Simulation summary

Compound  Case  Method  Remark  ¹¹B isotropic HFCC [MHz]  b(¹¹B) (A∥ = a + 2b) [MHz]
zinc-blende boron nitride  Mg$_{\mathrm{B}}$, charge +1, spin 1, about C3v symmetry, nucleus: B with 4 N at 1.51 to 1.58 Å, 1.51 Å from the atom with the most spin, mean of 3 alike  r²SCAN on HSE06 geometries  probably depends on the cell's size; in a test radical the isotropic part was over 25% off the all-electron value  -6.27  0.36